Sr4GeSi3 [Pmm2, orthorhombic]
functional: DFT-PBEsol
formation energy per atom: -0.55 eV/atom

CrHfCN [I-4m2, tetragonal], SL with (m, n) = (1, 1)
functional: DFT-HSE06
remark: doubtful: it includes the strain energy of another functional's geometry
formation energy per atom: -0.79 eV/atom